Formula & System & Theory & Remark & Bader charge of the reacting Si atom at the transition state [e] & Bader charge of the reacting Mo atom at the transition state [e] \\
\hline
a-SiO$_{2}$ (4.1 OH/nm²) & reaction O-[C3H9Si]* + MoO2Cl2 → O-MoOCl2(O[C3H9Si])* at a full inhibitor layer of (diethylamino)trimethylsilane (bound by SiMe3(NEt2) + H* → SiC3H9* + C4H11N; 2.8 per nm²), 1.45 nm² supercell & r²SCAN+rVV10 & one patch of a glass that a learned potential made; the slab has a lower form & 3.00 & 2.57 \\